Calculated properties

Formula  System  Functional  Remark  Result
bare 4H-SiC(11-20)  S atom (bonded to H and C, and to Si of the surface) of intact adsorbed EtSH, coverage 0.93 per nm²  HSE06 ΔSCF on r2SCAN+rVV10 geometries  not checked against measurements; at best metastable, as a reacted form is lower  S 2p3/2 CLS (ref. S bonded to H and C in EtSH gas) 0.62 eV
GaN(10-10) fully covered with Ga-NH2 and N-H groups (one NH2 per top Ga, one H per top N)  S atom (in SH; bonded to H, and to Ga of the surface; accepting 2 H bonds from N, donating an H bond to N) of the adsorbed product of the step NH2* + H2S → SH* + NH3, areal coverage of 1.01 per square nanometer  PBEsol ΔSCF on r2SCAN+rVV10 geometries  not checked against measurements; the product may have lower forms  S 2p3/2 CLS relative to S coordinated to 2 H in an isolated H2S molecule -4.08 eV
β-Si3N4(10-10) surface with 4.5 NH2 and 4.5 NH groups per nm²  S atom (in SH; bonded to H, and to Si of the surface; donating an H bond to N) of the adsorbed product of the step NH2* + H2S → SH* + NH3, areal coverage of 0.76 per square nanometer  HSE06 ΔSCF on r2SCAN+rVV10 geometries  not checked against measurements; the product may have lower forms  S 2p3/2 CLS relative to S coordinated to 2 H in an isolated H2S molecule -4.10 eV
hydroxylated β-Ga2O3(010), with 5.8 terminal OH and 5.8 bridging OH per nm²  S atom (in SH; bonded to H, and to Ga of the surface; accepting an H bond from O) of the adsorbed product of the step OH* + H2S → SH* + H2O, coverage 0.73 per nm²  HSE06 ΔSCF on r2SCAN+rVV10 geometries  not checked against measurements; the product may have lower forms  S 2p3/2 CLS relative to S coordinated to 2 H in an isolated H2S molecule -2.90 eV